DFT results

At the rev-vdW-DF2//r2SCAN+rVV10 level, the reaction Al* + F* + CH3SH(g) → Al(SCH3)* + HF(g) at the added Al atom (originally bonded to 5 F) on α-AlF₃(01-12) + 1 AlF₃ (surface area of 1.92 nm² per cell) (remark: not checked against measurements) shows a ligand-uptake reaction energy of 0.54 eV.
At the HSE06 (relaxed in HSE06) level, V_O defect in amorphous In-Ga-Zn oxide, In/Ga/Zn = 1/1/2 (mean over sites, EF = E_CBM, vs. ½O₂) (remark: a learned potential made the glass; not checked against measurements) shows an E_f (q = +2) of 3.68 eV.
According to GGA-PBEsol, RP Sr₄Zr₃O₁₀ (stress-free, space group P21/c, the ideal Ruddlesden-Popper cell's axes a ≤ b, single domain at 0 K and fixed strain) (remark: the Ruddlesden-Popper cell can't hold tilts that may lower it) has a static k-value in the a direction of 34.2, a static κ along the b axis of 34.2 and a static εr along c of 22.2.
According to DD-RSH-CAM, Ca on Ti's site in rutile TiO2 in P42/mnm has a spectral width of the emission at T = 300 K (e⁻ capture, initial q = -1) of 0.79 eV.
According to r2SCAN+rVV10, wurtzite GaN alloyed with Sc at 50% of the cation sites ((0001) film, +2% epitaxial strain, one Ga₂₄Sc₂₄N₄₈ SQS supercell) has a theoretical density of 4.682 g/cm³, an effective polar phonon frequency perpendicular to the c axis of 521 1/cm and an effective polar phonon frequency along the c axis of 370 1/cm.
According to RPBE + harmonic transition-state theory on rescaled rev-vdW-DF2 geometries and vibrations, hydrogen outdiffusion at the copper (111) surface (the most weakly bound atom of an adsorbed layer of 9.9 H atoms/nm² (5 per cell), with the others left on the surface, from its most stable site up to 2.15 Å deep to that on the surface, no tunneling) (remark: not checked against measurements; the saddle leads to a state with another adatom moved) has a log₁₀(k/s⁻¹) at 200 °C of 10.2, a log₁₀(k/s⁻¹) at 300 °C of 10.7 and a log₁₀(k/s⁻¹) at 400 °C of 11.0.
At the RPBE//rev-vdW-DF2 level, a layer of adsorbed C5H5 on the Co/Si-terminated CoSi₂(110) slab (in-plane cell area 1.62 nm²) (remark: not checked against measurements; the surface itself rearranges) shows an average formation energy per adsorbate with respect to CH₄ and H₂ gases, 3.1 adsorbates/nm² of 7.13 eV.
At the rev-vdW-DF2 on r2SCAN+rVV10 geometries level, 1T-TiS₂ monolayer, free-standing, with adjacent upper-face and lower-face S vacancies at minimum separation and one Ta atom (remark: the same calculation in r2SCAN+rVV10 missed its lab check; includes a lasting relaxation of the sheet; the empty opening is metastable) shows an ETS (through-sheet penetration, free atom = 0) of -5.34 eV and a transition-state energy for passing through the sheet, relative to an adatom on the pristine sheet of 1.40 eV.